{"formula": "HfNi2Si2", "sg": "I4/mmm, tetragonal", "case": "at a pressure of 15 GPa", "xc": "HSE06", "calculated band gap [eV]": 0.00}
{"formula": "GeZr", "sg": "F-43m, cubic", "xc": "LDA", "V/N [Å³/atom]": 26.8}
{"formula": "2H-WSe2", "sg": "P63/mmc", "case": "+1.5% biaxial strain in the (0001) plane", "xc": "PET-OMat-S+D3(BJ) (machine-learned potential)", "lowest zone-center optical phonon frequency (negative if imaginary) [cm^-1]": 21.93}
{"formula": "Hf3RuCN3", "sg": "Pm-3m", "xc": "MACE-MPA-0 (machine-learned potential)", "lowest zone-center optical phonon frequency (negative if imaginary) [cm^-1]": -87.87}